Simulation summary

We ran rev-vdW-DF2 on a neutral As vacancy (next to 3 W) in WMoAs2Br2 [P3m1] (24-atom cell) (remark: doubtful: the moment doesn't fit the electron count, so bands are partly filled on this k-mesh) and found that its total magnetization of the cell is 0.593 Bohr magnetons and its largest atomic spin magnetic moment is 0.132 Bohr magnetons. We ran r2SCAN on the neutral Sc self-interstitial in Sc2Ga2GeO8 [No. 12] (26-site supercell) and found that its total magnetization of the cell is 1 Bohr magnetons and its largest atomic spin magnetic moment is 0.178 Bohr magnetons. When Sn-site Sc (site 2 of 2) in tin disulfide (SnS2) [No. 166] (1 of 12 replaced) is calculated with rVV10 (remark: doubtful: the moment doesn't fit the electron count, so bands are partly filled on this k-mesh), the total magnetization of the cell is 0.522 Bohr magnetons and the largest atomic spin magnetic moment is 0.055 Bohr magnetons. We ran B3PW91 on a neutral missing Sb atom in Ga3AlP3Sb [No. 160] (32-site supercell) (remark: doubtful: the moment doesn't fit the electron count, so bands are partly filled on this k-mesh) and found that its total magnetization of the cell is 0.500 Bohr magnetons and its largest atomic spin magnetic moment is 0.110 Bohr magnetons. We ran LDA on Zr-site Sb in zirconium tetrafluoride (ZrF4) [No. 141] (1 of 8 replaced) and found that its total magnetization of the cell is 1 Bohr magnetons and its largest atomic spin magnetic moment is 0.293 Bohr magnetons. When Ag-site Ti in tetragonal silver indium sulfide (1 of 8 replaced) is calculated with r2SCAN (remark: doubtful: the moment doesn't fit the electron count, so bands are partly filled on this k-mesh), the total magnetization of the cell is 1.888 Bohr magnetons and the largest atomic spin magnetic moment is 1.433 Bohr magnetons. We ran r2SCAN+rVV10 on C-site Li in SiC2N4 [No. 224] (1 of 16 replaced) and found that its total magnetization of the cell is 3 Bohr magnetons and its largest atomic spin magnetic moment is 0.948 Bohr magnetons. When vanadium-site Ge in scheelite-type yttrium orthovanadate (doped with 25% germanium) is calculated with HISS, the total magnetization of the cell is 1 Bohr magnetons. When C-site P in CsCuC2 [No. 131] (1 of 16 replaced) is calculated with PBEsol, the total magnetization of the cell is 1 Bohr magnetons and the largest atomic spin magnetic moment is 0.212 Bohr magnetons. We ran PBEsol+SOC on vanadium-site Mo in kagome-staircase nickel orthovanadate (1 of 4 replaced) and found that its total magnetization of the cell is 10.99 Bohr magnetons, its largest atomic spin magnetic moment is 1.456 Bohr magnetons and its maximum absolute site-resolved orbital moment m_orb is 0.139 Bohr magnetons. When the neutral O self-interstitial in RaMn2O3 [No. 12] (36-site supercell) is calculated with vdW-DF2, the total magnetization of the cell is 0.000 Bohr magnetons and the largest atomic spin magnetic moment is 4.182 Bohr magnetons. We ran PBEsol on S-site Bi (site 3 of 4) in Hf3PtS8 [No. 12] (1 of 24 replaced) (remark: doubtful: the k-mesh, or the interpolation on it, may be too coarse) and found that its total magnetization of the cell is 0.333 Bohr magnetons and its largest atomic spin magnetic moment is 0.166 Bohr magnetons. We ran LDA on W-site Rh in tetragonal tungsten trioxide [No. 129] (1 of 8 replaced) (remark: doubtful: the cell isn't fully relaxed) and found that its total magnetization of the cell is 1.668 Bohr magnetons and its largest atomic spin magnetic moment is 0.588 Bohr magnetons. We ran r2SCAN on a neutral Rh-on-Ca antisite (site 2 of 2) in Ca3CuRhO6 [No. 15] (44-site supercell) (remark: doubtful: the cells may be in different spin or electronic states, so their differences needn't come from the stated change) and found that its total magnetization of the cell is 5 Bohr magnetons and its largest atomic spin magnetic moment is 1.152 Bohr magnetons. We ran PBEsol on Ba-site Na (12-fold site) in Ba2Nb2O7 [No. 4] (1 of 8 replaced) (remark: doubtful: it relaxed to a cell whose proportions differ from the given one's by over 8%) and found that its total magnetization of the cell is 0.332 Bohr magnetons and its largest atomic spin magnetic moment is 0.041 Bohr magnetons. We ran HSE06 on Ir-site Fe in SrCa2LaIr [No. 10] (1 of 6 replaced) (remark: doubtful) and found that its total magnetization of the cell is 2.656 Bohr magnetons. We ran N12 on a neutral Sn vacancy in Sr2PbSnO6 [P21/c] (40-atom cell) and found that its total magnetization of the cell is 4 Bohr magnetons and its largest atomic spin magnetic moment is 0.553 Bohr magnetons. When a neutral missing O atom (site 2 of 3) in HfTi3O8 [No. 71] (36-site supercell) is calculated with mTASK, the total magnetization of the cell is 2 Bohr magnetons and the largest atomic spin magnetic moment is 0.293 Bohr magnetons. We ran vdW-DF-cx on Ir substituting for Ta (site 1 of 2) in BiTaO4 [P-1] (1 in 4) and found that its total magnetization of the cell is 1.995 Bohr magnetons and its largest atomic spin magnetic moment is 0.927 Bohr magnetons. When a neutral Br-on-Y antisite in a sheet of yttrium bromide (YBr3) (32-site supercell) is calculated with r2SCAN, the total magnetization of the cell is 2 Bohr magnetons and the largest atomic spin magnetic moment is 0.732 Bohr magnetons. We ran WC on Sb substituting for Mo in wolframite-type MgMoO4 [P2/c] (1 in 4) and found that its total magnetization of the cell is 1 Bohr magnetons and its largest atomic spin magnetic moment is 0.218 Bohr magnetons. We ran r2SCAN on a neutral Ge-on-Sr antisite in melilite-type Sr2MnGe2O7 (48-site supercell) and found that its total magnetization of the cell is 20 Bohr magnetons and its largest atomic spin magnetic moment is 4.168 Bohr magnetons. We ran r2SCAN on a neutral missing As atom (site 1 of 2) in B5P2As2Sb [No. 160] (30-site supercell) and found that its total magnetization of the cell is 1.013 Bohr magnetons and its largest atomic spin magnetic moment is 0.242 Bohr magnetons. We ran LDA on a neutral missing Ba atom (4-fold site) in Ba3PtO4 [No. 139] (32-site supercell) and found that its total magnetization of the cell is 2 Bohr magnetons and its largest atomic spin magnetic moment is 0.291 Bohr magnetons.